crystal, case, functional, remark, result
α-quartz SiO2(0001) with 9.7 × 10¹⁴ F atoms/cm², "etch step (*O)SiF3 + CF4(g) → *OCF3 + SiF4(g) (CF4 breaking the last Si-O back bond; once the site has reacted with 1 HF), lateral cell size: 1.44 nm²", RPBE//r2SCAN+rVV10, not checked against measurements, E_ads of the reactant (negative if bound) 0.11 eV; relative energy of the separated products (separated reactants = 0) -0.03 eV; energy of the adsorbed products relative to the separated reactants 0.08 eV; desorption energy of the gas-phase product -0.10 eV
clean ZnS(110) in the B3 (zinc-blende) structure, "etch step CH3Cl(g) → CH3 (on 1 S) + Cl (on 1 Zn) (CH3Cl breaking its C-Cl bond), in-plane supercell area: 1.22 nm2", HSE06-D3(BJ)//r2SCAN+rVV10, not checked against measurements, reactant adsorption energy before reaction (negative means binding) -0.60 eV; ΔE_rxn (separated reactants → product) -0.64 eV
"Ge(111), with one Br on each top Ge atom", "etch step (*Ge)3GeBr + H2O(g) → (*Ge)3Ge(OH) + HBr(g) (H2O replacing Br), 1.25 nm² cell", HSE06-D3(BJ)//r2SCAN+rVV10, not checked against measurements, "reactant adsorption energy before reaction (negative means binding) -0.14 eV; ΔEr from isolated reactants to desorbed products 0.86 eV; reaction energy before product desorption, relative to the separated reactants 0.50 eV; E_des of the gaseous product 0.36 eV"
amorphous Si3N4 surface with 4.3 F/nm² and 4.3 NH/nm², "etch step (*N)3SiF + FNO(g) → (*N)2SiF2 + *N(NO) (FNO breaking the Si-N back bond), Si site with initial bond lengths Si-F 1.58 Å and Si-N 1.73, 1.77, 1.80 Å, breaking the 1.77 Å bond, 1.16 nm² cell", HSE06-D3(BJ)//r2SCAN+rVV10, "not checked against measurements; one patch of a glass that a learned potential made; one site of one small amorphous model; the surface is metastable, as it has a lower form", E_ads of the reactant (negative if bound) -0.35 eV; net energy change from non-interacting reactants to product at the preferred site among those tested -1.50 eV
"hydroxylated monoclinic ZrO2(-111), with 4.5 bridging OH per nm²", "reaction O-AlMe(OiPr)* + H2O → O-Al(OH)(OiPr)* + CH4 (co-reactant's ligand exchange; following O-H* + AlMe2(OiPr) → O-AlMe(OiPr)* + CH4; the grafted Al is bonded to two O of the surface), computational cell spanning 1.33 nm^2", r2SCAN+rVV10, not checked against measurements; includes a rearrangement of the surface, E_ads before reaction (negative = bound) -1.26 eV
otherwise H-terminated Si(001)-(2×1), "reaction Si(SiH3)4(g) → Si(SiH3)3* + SiH3* (dissociative adsorption) at the two atoms of one dimer (bare Si and bare Si), computational cell spanning 2.36 nm^2", HSE06-D3(BJ)//r2SCAN+rVV10 with a ωB97M-V cluster correction, not checked against measurements, E_ads before reaction (negative = bound) -0.79 eV; product energy relative to the isolated reactants -3.12 eV
Si0.5Ge0.5(100)-(2×1) with its dimer atoms each bearing one Cl, "etch step (*GeCl)(*Si)2SiCl + H(g) → Si-H-Si, with the radical bridging the two atoms whose bond has parted (H• breaking the Si-Si back bond), site Si initially bonded to Cl (2.05 Å), Si (2.35 Å), Si (2.36 Å) and Ge (2.47 Å), 1.22 nm² cell", HSE06-D3(BJ)//r2SCAN+rVV10, not checked against measurements; one random arrangement of the alloy, reactant adsorption energy before reaction (negative means binding) -0.02 eV
bare wurtzite ZnO(10-10), "reaction ZrCp(NMe2)3 → Zr(C5H5)(NMe2)2* + NMe2* (dissociative adsorption), 1.34 nm² cell", r2SCAN+rVV10, not checked against measurements, "reactant adsorption energy (negative if bound) -3.15 eV; reaction energy ΔE, separated reactants → product -3.36 eV; product energy referenced to the separated reactants, at the energetically preferred site found -4.12 eV"
CaF2(111), "ligand transfer F* + SiCl2(CH3)2 → Cl* + SiFCl(CH3)2, which hands Cl to a top Ca atom (originally bonded to 7 F), 1.52 nm² cell", RPBE//r2SCAN+rVV10, not checked against measurements, "reactant adsorption energy before reaction (negative means binding) 0.35 eV; ΔEr from isolated reactants to desorbed products -0.40 eV; reaction energy before product desorption, relative to the separated reactants -0.06 eV; E_des of the gaseous product -0.34 eV"
α-Al2O3(0001) hydroxylated to 15.3 bridging OH/nm², "reaction O-H* + TiBr4 → O-TiBr3* + HBr (first ligand exchange), computational cell spanning 1.37 nm^2", rev-vdW-DF2//r2SCAN+rVV10, not checked against measurements, "E_ads before reaction (negative = bound) -1.39 eV; ΔE from infinitely separated reactants to infinitely separated products -0.62 eV; ΔE_rxn (separated reactants → separated products, best site found) -1.20 eV; ΔE (separated reactants → adsorbed products, before desorption) -1.08 eV; gaseous product desorption energy 0.46 eV"
"fluorinated rutile SnO2(110), with 9.3 F per nm²", "ligand transfer F* + AlCl(CH3)2 → Cl* + AlF(CH3)2, which hands Cl to a top Sn atom (originally bonded to 5 O and 1 F), 1.29 nm² cell", HSE06-D3(BJ)//r2SCAN+rVV10, not checked against measurements; its electronic state is in doubt; sensitive to the slab's thickness, reactant adsorption energy before reaction (negative means binding) -1.24 eV
diamond(111):H, "reaction NH2(g) + H* → NH3(g) (abstraction by a radical) at a surface C atom, 0.88 nm² simulation cell", rev-vdW-DF2//r2SCAN+rVV10, not checked against measurements, "reactant adsorption energy (negative if bound) -0.23 eV; reaction energy after desorption of the gaseous product, relative to the separated reactants -0.48 eV; reaction energy ΔE, separated reactants → adsorbed products (before desorption) -0.70 eV; product desorption energy 0.22 eV"
otherwise bare GaP(110) surface, "reaction AsH3(g) + Cl* → AsH2* + HCl(g) (exchange with a surface group; the molecule's H atom bonds to the surface group's Cl atom, and the rest of the molecule stays on the surface) at a surface Ga atom, an adjacent P capped with H, A_cell = 1.25 nm²", r2SCAN+rVV10, not checked against measurements, "E_ads before reaction (negative = bound) -0.97 eV; ΔE from infinitely separated reactants to infinitely separated products 0.83 eV; ΔE (separated reactants → adsorbed products, before desorption) 0.38 eV; gaseous product desorption energy 0.45 eV"
"hydroxylated monoclinic HfO2(001), with 7.6 bridging OH per nm²", "reaction O-H* + BCl3 → O-BCl2* + HCl (first ligand exchange), computational cell spanning 1.06 nm^2", rev-vdW-DF2//r2SCAN+rVV10, not checked against measurements, "E_ads before reaction (negative = bound) -1.81 eV; ΔE from infinitely separated reactants to infinitely separated products -1.51 eV; ΔE (separated reactants → adsorbed products, before desorption) -1.98 eV; gaseous product desorption energy 0.47 eV"
clean GaN (10-10), "reaction SiH4(g) → SiH3* + H* (dissociative adsorption; SiH3 goes to the N atom and H to the Ga atom) at two top atoms that face each other across a trough (bare Ga and bare N), 1.32 nm² simulation cell", ωB97M-V//r2SCAN+rVV10, not checked against measurements, "reactant adsorption energy (negative if bound) -0.49 eV; reaction energy ΔE, separated reactants → product -1.93 eV"
H-covered 3C-SiC(001)-2×1, "reaction CH4(g) + H* → CH3* + H2(g) (exchange with a surface group; the two bonds swap partners) at a surface Si atom, 1.52 nm² cell", r2SCAN+rVV10, not checked against measurements, "reactant adsorption energy (negative if bound) -0.10 eV; reaction energy after desorption of the gaseous product, relative to the separated reactants 0.33 eV; reaction energy ΔE, separated reactants → adsorbed products (before desorption) 0.30 eV; product desorption energy 0.03 eV"